With r²SCAN, we obtain for neutral aluminum on the antimony site (AlSb) in trigonal ordered Ga0.5Al0.5P0.75Sb0.25 [#156] (32 atoms per supercell) a mean outward shift of the defect site's first shell of neighbours of -0.078 Å and a largest shift of a host atom of 0.153 Å.

Calculations on a neutral Cl vacancy in KCu2BiCl6 [P-1] (30-atom cell) with r²SCAN yield a mean outward shift of the defect site's first shell of neighbours of 1.479 Å and a largest shift of a host atom of 1.845 Å.

Calculations on a neutral palladium vacancy (VPd) in monoclinic CsPdTe [#12] (36 atoms per supercell) with r²SCAN yield a mean outward shift of the defect site's first shell of neighbours of -0.028 Å and a largest shift of a host atom of 0.217 Å.

With PBEsol, we obtain for neutral manganese on the scandium site (MnSc) in tetragonal Sc2MnPt9 [#123] (24 atoms per supercell) a mean outward shift of the defect site's first shell of neighbours of -0.020 Å and a largest shift of a host atom of 0.031 Å.

With r2SCAN+rVV10, we obtain for a neutral Mo vacancy (next to 2 S and 4 Te) in WMo3S4Te4 [Pmm2] (24-atom cell) a mean outward shift of the defect site's first shell of neighbours of -0.073 Å and a largest shift of a host atom of 0.150 Å.

With r2SCAN+D3(BJ), we obtain for neutral tellurium on the selenium site (TeSe) (site 3 of 3) in monoclinic ordered HfSe1.5Te0.5 [#10] (24 atoms per supercell) a mean outward shift of the defect site's first shell of neighbours of 0.051 Å and a largest shift of a host atom of 0.078 Å.

With PBEsol, we obtain for a neutral aluminum vacancy (VAl) (site 2 of 2) in trigonal Ga2AlP3 [#156] (36 atoms per supercell) a mean outward shift of the defect site's first shell of neighbours of -0.210 Å and a largest shift of a host atom of 0.211 Å.

With r²SCAN, we obtain for a neutral yttrium vacancy (Vac_Y) in rhombohedral Y2VIr3 [#166] (24 atoms per supercell) a mean outward shift of the defect site's first shell of neighbours of -0.043 Å and a largest shift of a host atom of 0.614 Å.

Calculations on neutral gallium on the nitrogen site (GaN) (site 2 of 7) in monoclinic Ga6AlN7 [#8] (28 atoms per supercell) with r²SCAN yield a mean outward shift of the defect site's first shell of neighbours of 0.291 Å and a largest shift of a host atom of 0.349 Å.

Calculations on neutral selenium on the sulfur site (SeS) (next to 1 Hf and 2 Pt) in monoclinic HfPt3S2Se6 [#8] (24 atoms per supercell) with r2SCAN+D3(BJ) yield a mean outward shift of the defect site's first shell of neighbours of 0.032 Å and a largest shift of a host atom of 0.075 Å.

Calculations on neutral rhodium on the iron site (RhFe) in tetragonal FeRhNi2 [#123] (32 atoms per supercell) with r²SCAN yield a mean outward shift of the defect site's first shell of neighbours of 0.011 Å and a largest shift of a host atom of 0.037 Å.

Calculations on a neutral yttrium vacancy (VY) in cubic LaYRu4 [#216] (24 atoms per supercell) with r²SCAN yield a mean outward shift of the defect site's first shell of neighbours of 0.034 Å and a largest shift of a host atom of 0.627 Å.

Calculations on neutral gallium on the yttrium site (GaY) (6-fold site) in hexagonal Y4GaN3 [#194] (48 atoms per supercell) with r²SCAN yield a mean outward shift of the defect site's first shell of neighbours of -0.001 Å and a largest shift of a host atom of 0.137 Å.

Calculations on a neutral Pt vacancy (site 2 of 4) in HfPt4Se9Te [P3m1] (45-atom cell) with r2SCAN+D3(BJ) yield a mean outward shift of the defect site's first shell of neighbours of 0.072 Å and a largest shift of a host atom of 0.333 Å.

Calculations on neutral indium on the gallium site (InGa) (site 2 of 4) in monoclinic ordered In0.5Ga0.5P0.75As0.25 [#6] (32 atoms per supercell) with HSE06 yield a mean outward shift of the defect site's first shell of neighbours of 0.114 Å and a largest shift of a host atom of 0.127 Å.

Calculations on neutral copper on the indium site (CuIn) in hexagonal CuIn [#194] (24 atoms per supercell) with r²SCAN yield a mean outward shift of the defect site's first shell of neighbours of -0.028 Å and a largest shift of a host atom of 0.112 Å.